DFT results

Task: estimate the DFT (r2SCAN) result for VRuCoPt (Pmmm) (remark: doubtful: the cell and its end members may not have kept one structure).
Answer: energy of mixing from VRuPt2 and VRuCo2 in the P4/mmm structure -28.92 meV/atom